Zr2Sc3N4 (space group R-3m) by PBEsol → enthalpy of formation -1.84 eV/atom
Ir4P3N5 (space group P1) by r2SCAN → enthalpy of formation -0.09 eV/atom
AsP (space group P21/m), free-standing 2D crystal, 1 layer by r²SCAN+D4 → enthalpy of formation 0.13 eV/atom
VNb2ZrN4 (space group Pmm2) by TPSS (remark: doubtful: it includes the strain energy of another functional's geometry) → enthalpy of formation -1.19 eV/atom
Zn4NiY (space group P-6m2) by r2SCAN → enthalpy of formation -0.38 eV/atom
GeBi2S2Te2 (space group R3m) by LDA → enthalpy of formation -0.26 eV/atom
Sc2Zr6Si (space group Immm) by MS-B86bl (remark: doubtful: it includes the strain energy of another functional's geometry) → enthalpy of formation -0.13 eV/atom
Mn3CrV4 (space group P4/mmm) by HSE06 (remark: doubtful: it includes the strain energy of another functional's geometry) → enthalpy of formation 0.42 eV/atom
AuBa2P (space group Fm-3m) by HSE06 → enthalpy of formation -0.95 eV/atom
Al2CuSe4 (space group I-42m) by r2SCAN → enthalpy of formation -0.75 eV/atom
Sn2Cu2InYS6 (space group C2) by MACE-MPA-0 (machine-learned potential) → enthalpy of formation -0.71 eV/atom
WTaN (space group P31m) by HSE06 (remark: doubtful: it includes the strain energy of another functional's geometry) → enthalpy of formation -0.53 eV/atom
Mn2LiNaCl6 (space group R3) by SevenNet-0 (machine-learned potential) → enthalpy of formation -1.44 eV/atom
InCo4O8 (space group F-43m) by HSE06 (remark: doubtful: it includes the strain energy of another functional's geometry) → enthalpy of formation -1.20 eV/atom
Al3Zn4CuLa2 (space group P-4m2) by PBEsol → enthalpy of formation -0.36 eV/atom
Bi2Sb2As3P (space group Cm) by HSE06 (remark: doubtful: it includes the strain energy of another functional's geometry) → enthalpy of formation 0.02 eV/atom
HgMnK2Cl6 (space group P-1) by r2SCAN (remark: not the ground state) → enthalpy of formation -1.63 eV/atom
LaSrSi4 (space group I-4m2) by r2SCAN → enthalpy of formation -0.58 eV/atom
Pd6Te5S (space group R32) by HSE06 → enthalpy of formation -0.40 eV/atom
ZnTi4GeC2 (space group P-6m2) by PBEsol → enthalpy of formation -0.76 eV/atom
PbSnNi4Yb2 (space group P4/mmm) by r2SCAN (remark: doubtful) → enthalpy of formation -0.10 eV/atom
CuSrBaO3 (space group C2/c) by TM (remark: doubtful: it includes the strain energy of another functional's geometry) → enthalpy of formation -2.11 eV/atom
CaZn2Bi2 (space group P-3m1) by vdW-DF3-opt1 (remark: doubtful: it includes the strain energy of another functional's geometry) → enthalpy of formation -0.29 eV/atom
Rh6IrFe2 (space group C2/m) by LDA (remark: doubtful: it includes the strain energy of another functional's geometry) → enthalpy of formation 0.03 eV/atom